First-principles data

At the PBEsol+DMFT level, Ni-site Au (next to 4 Fe, 4 Ni and 4 Pt) in MnFe2Pt2Ni5 (space group P4/mmm, no. 123) (doped with 20% gold) shows a maximum long-time d-shell magnetic moment in the paramagnetic phase of 3.384 μB and a largest equal-time local magnetic moment of any d shell of 3.571 μB.